We ran r2SCAN meta-GGA on Zr2AgAu [P4mm] and found that its CIELAB lightness is 80, its a* is 1, its b* is -5 and its CIELAB chroma is 5.
When In2Ta2NbS6 [R32] is calculated with r2SCAN meta-GGA, the CIELAB lightness is 64, the a* is 7, the b* is -10 and the CIELAB chroma is 12.
When Ca2Ag3Al2 [C2/m] is calculated with r2SCAN meta-GGA, the CIELAB lightness is 81, the a* is 4, the b* is 2 and the CIELAB chroma is 4.
We ran r2SCAN meta-GGA on Rh6IrCu [C2/m] and found that its CIELAB lightness is 92, its a* is 0.00, its b* is 3 and its CIELAB chroma is 3.
When Sc6MgSb2 [P-62m] is calculated with r2SCAN meta-GGA, the CIELAB lightness is 70, the a* is 3, the b* is 2 and the CIELAB chroma is 4.
When Sc2TiInC [P4/mmm] is calculated with r2SCAN meta-GGA, the CIELAB lightness is 77, the a* is -3, the b* is 0.00 and the CIELAB chroma is 3.
When BaAg2AlS4 [I222] is calculated with r2SCAN meta-GGA, the CIELAB lightness is 41, the a* is 7, the b* is -9 and the CIELAB chroma is 11.
We ran r2SCAN meta-GGA on C36 NbZn2 [P6_3/mmc] and found that its CIELAB lightness is 78, its a* is 0.00, its b* is 4 and its CIELAB chroma is 4.
We ran r2SCAN meta-GGA on Cu4SbP10 [R3m] and found that its CIELAB lightness is 69, its a* is 1, its b* is 0.00 and its CIELAB chroma is 1.
We ran r2SCAN meta-GGA on LaCoNi [P-6m2] and found that its CIELAB lightness is 81, its a* is -1, its b* is 1 and its CIELAB chroma is 1.
We ran r2SCAN meta-GGA on α-Zr [P6_3/mmc] and found that its CIELAB lightness is 84, its a* is -2, its b* is 2 and its CIELAB chroma is 3.
When ZrIrSi2 [Cmcm] is calculated with r2SCAN meta-GGA, the CIELAB lightness is 75, the a* is 0.00, the b* is -1 and the CIELAB chroma is 1.
We ran r2SCAN meta-GGA on Ag6InO8Cl [Fm-3m] and found that its CIELAB lightness is 64, its a* is -10, its b* is -6 and its CIELAB chroma is 11.
We ran r2SCAN meta-GGA on NiPtZn3 [C2/c] and found that its CIELAB lightness is 81, its a* is -1, its b* is 3 and its CIELAB chroma is 3.
When DyNiAl2 [Cmcm] is calculated with r2SCAN meta-GGA, the CIELAB lightness is 78, the a* is -1, the b* is 2 and the CIELAB chroma is 3.
When Sc10Ge3Sb3 [P-62m] is calculated with r2SCAN meta-GGA, the CIELAB lightness is 73, the a* is -1, the b* is 4 and the CIELAB chroma is 4.
When Sc3SiSe2 [Immm] is calculated with r2SCAN meta-GGA, the CIELAB lightness is 68, the a* is 2, the b* is 0.00 and the CIELAB chroma is 2.
We ran r2SCAN meta-GGA on Pd12AuSn3 [P4/mmm] and found that its CIELAB lightness is 83, its a* is -1, its b* is 2 and its CIELAB chroma is 2.
When ordered CaPd2Sn0.5Si1.5 [P-4m2] is calculated with r2SCAN meta-GGA, the CIELAB lightness is 86, the a* is -2, the b* is 12 and the CIELAB chroma is 12.
When YPt8P2 [C2/m] is calculated with r2SCAN meta-GGA, the CIELAB lightness is 80, the a* is 0.00, the b* is 3 and the CIELAB chroma is 3.
When Zr3RhAl3Si2 [P-62m] is calculated with r2SCAN meta-GGA, the CIELAB lightness is 76, the a* is 4, the b* is 2 and the CIELAB chroma is 5.
When Sr2PdAu3Sb4 [P-4m2] is calculated with r2SCAN+rVV10, the CIELAB lightness is 72, the a* is 0.00, the b* is -4 and the CIELAB chroma is 4.
When AgSn2GeTe4 [P2/m] is calculated with r2SCAN+rVV10, the CIELAB lightness is 82, the a* is 2, the b* is -3 and the CIELAB chroma is 3.
When Sc4RhPt2 [R-3m] is calculated with r2SCAN meta-GGA, the CIELAB lightness is 75, the a* is -3, the b* is 15 and the CIELAB chroma is 15.
When ZrIrPt2 [P4/mmm] is calculated with r2SCAN meta-GGA, the CIELAB lightness is 77, the a* is 1, the b* is -7 and the CIELAB chroma is 7.
We ran r2SCAN meta-GGA on Ta3Mo2Rh [Cmmm] and found that its CIELAB lightness is 84, its a* is -3, its b* is 5 and its CIELAB chroma is 6.
We ran r2SCAN meta-GGA on MgNbFe4 [F-43m] and found that its CIELAB lightness is 80, its a* is 0.00, its b* is 4 and its CIELAB chroma is 4.
When Sn5As4S [I4/mmm] is calculated with r2SCAN meta-GGA, the CIELAB lightness is 87, the a* is -2, the b* is -1 and the CIELAB chroma is 2.
We ran r2SCAN meta-GGA on AuGeP2 [I-42d] and found that its CIELAB lightness is 64, its a* is 1, its b* is 1 and its CIELAB chroma is 1.
When Zr4AuAlN2 [P-6m2] is calculated with r2SCAN meta-GGA, the CIELAB lightness is 77, the a* is 0.00, the b* is 1 and the CIELAB chroma is 1.
When CeNi2P2 [I4/mmm] is calculated with r2SCAN meta-GGA, the CIELAB lightness is 75, the a* is 4, the b* is 8 and the CIELAB chroma is 9.
We ran r2SCAN meta-GGA on PdPtAg2 [P63/mmc] and found that its CIELAB lightness is 81, its a* is 2, its b* is 6 and its CIELAB chroma is 6.